At the r2SCAN with spin–orbit coupling level, SnSiSe4 (P-42c) (remark: The undoped crystal's own electrons and holes change the coefficient by 10 μV/K or more up to 10¹⁸ per cm³ at 600 K and up to 10¹⁹ at 900 K, and the second set's often at heavier doping and lower temperature too. Those values, of which some even have their sign reversed, hang on the gap, and on giving electrons and holes the same relaxation time. r2SCAN usually makes a gap too narrow. HSE06 gives these bands a gap of 1.21 eV) shows an intrinsic carrier concentration n_i at T = 600 K of 7.2e+16 per cm³ and an intrinsic carrier concentration n_i at T = 900 K of 1.4e+18 per cm³.
According to r2SCAN with spin–orbit coupling, Hg2ZnO3 (Cmc21) (remark: The undoped crystal's own electrons and holes change the coefficient by 10 μV/K or more up to 10²⁰ per cm³ at 300 K, up to 10²⁰ at 600 K and up to 10²¹ at 900 K, and the second set's often at heavier doping and lower temperature too. Those values, of which some even have their sign reversed, hang on the gap, and on giving electrons and holes the same relaxation time. r2SCAN usually makes a gap too narrow. HSE06 gives these bands a gap of 0.08 eV) has an intrinsic carrier concentration n_i at T = 300 K of 1.1e+19 per cm³, an intrinsic carrier concentration n_i at T = 600 K of 4.9e+19 per cm³ and an intrinsic carrier concentration n_i at T = 900 K of 1e+20 per cm³.
At the r2SCAN with spin–orbit coupling level, Ge2Sb2S5 (P-3m1) (remark: The undoped crystal's own electrons and holes change the coefficient by 10 μV/K or more up to 10²⁰ per cm³ at 300 K, up to 10²⁰ at 600 K and up to 10²¹ at 900 K, and the second set's often at heavier doping and lower temperature too. Those values, of which some even have their sign reversed, hang on the overlap, and on giving electrons and holes the same relaxation time. r2SCAN can close a real gap. HSE06 gives these bands a gap of 0.07 eV) shows an intrinsic carrier concentration n_i at T = 300 K of 8.5e+19 per cm³, an intrinsic carrier concentration n_i at T = 600 K of 1.6e+20 per cm³ and an intrinsic carrier concentration n_i at T = 900 K of 2.5e+20 per cm³.
According to HSE06 with spin–orbit coupling, Rb3Au7 (Cmmm) has an intrinsic carrier concentration n_i at T = 300 K of 8e+20 per cm³, an intrinsic carrier concentration n_i at T = 600 K of 8.2e+20 per cm³ and an intrinsic carrier concentration n_i at T = 900 K of 8.7e+20 per cm³.
At the r2SCAN with spin–orbit coupling level, Y3SbO3 (C2/m) (remark: The undoped crystal's own electrons and holes change the coefficient by 10 μV/K or more up to 10¹⁸ per cm³ at 600 K and up to 10¹⁹ at 900 K, and the second set's often at heavier doping and lower temperature too. Those values hang on the gap, and on giving electrons and holes the same relaxation time. r2SCAN usually makes a gap too narrow. HSE06 gives these bands a gap of 0.95 eV) shows an intrinsic carrier concentration n_i at T = 600 K of 4.1e+17 per cm³ and an intrinsic carrier concentration n_i at T = 900 K of 6.1e+18 per cm³.
According to r2SCAN with spin–orbit coupling, BaLaCuS3 (Pnma) (remark: The undoped crystal's own electrons and holes change the coefficient by 10 μV/K or more up to 10¹⁸ per cm³ at 900 K, and the second set's often at heavier doping and lower temperature too. Those values hang on the gap, and on giving electrons and holes the same relaxation time. r2SCAN usually makes a gap too narrow. HSE06 gives these bands a gap of 1.92 eV) has an intrinsic carrier concentration n_i at T = 900 K of 8.9e+16 per cm³.
At the HSE06 with spin–orbit coupling level, Sn3S4 (C2/m) shows an intrinsic carrier concentration n_i at T = 600 K of 1.9e+16 per cm³ and an intrinsic carrier concentration n_i at T = 900 K of 4.9e+17 per cm³.
At the r2SCAN with spin–orbit coupling level, Cd3ZnSe4 (P-43m) shows an intrinsic carrier concentration n_i at T = 600 K of 3.8e+14 per cm³ and an intrinsic carrier concentration n_i at T = 900 K of 2.7e+16 per cm³.